[r²SCAN] TbFe2Ge2 in I4/mmm: principal component of the electric field gradient at the iron site = -0.30 ×10²¹ V/m², iron electric field gradient (EFG) asymmetry parameter = 0.00, principal component of the electric field gradient at the germanium site = 6.73 ×10²¹ V/m², germanium electric field gradient (EFG) asymmetry parameter = 0.00, Ge quadrupolar coupling magnitude = 31.9 MHz, highest ν_NQR(Ge) = 5.32 MHz
[r²SCAN] La6Mg23P in Fm-3m: principal component of the electric field gradient at the lanthanum site = -0.18 ×10²¹ V/m², lanthanum electric field gradient (EFG) asymmetry parameter = 0.00, La quadrupolar coupling magnitude = 0.884 MHz, highest ν_NQR(La) = 0.189 MHz, principal component of the electric field gradient at the phosphorus site = 0.00 ×10²¹ V/m²